DFT (LDA) gives silicon (space group P6₃/mmc, #194) (remark: doubtful) an average electron speed at the Fermi level of 14.58 10⁵ m/s.